Simulation summary

According to rev-vdW-DF2, the reaction H2* → 2 H* on Ni/Si-terminated NiSi(111) (remark: this method missed its lab check) has an intrinsic activation energy of the surface step, from the adsorbed reactant of 0.18 eV and a transition-state level on the energy profile, with the gas-phase reactant as zero of 0.12 eV. According to PBEsol ΔSCF on HSE06 geometries, a Si atom (bonded to 1 O at 1.65 Å and 3 Si at 2.33 to 2.50 Å; 2.5 Å from the defect's centre; 2.4 Å into the Si from the interface) at interstitial H (charge -1; at the interface) in a stack of SiO2 on Si(001) (model 2) (remark: atoms' shifts narrowly missed their lab check; one small model of the interface; the frozen core made Si's shifts 12% too large in test molecules) has a Si 2p core-level shift relative to the mean binding energy inside defect-free Si of -0.18 eV, an initial-state contribution to the Si 2p core-level shift relative to the mean line position inside the defect-free Si of -0.37 eV and a Si 2p XPS shift, screening part (ref. average peak position inside defect-free silicon) of 0.19 eV.